Simulation summary

Formula & Space group & Functional & Result \\
\hline
Ir4Ga3Al & P4/mmm & HSE06 & mean atomic volume 13.7 Å3/atom \\
Rb2CdZrO4 & I-4 & AK13 & average ε∞ 2.887; n∞ (orientational average) 1.699; birefringence (ne − no) -0.052 \\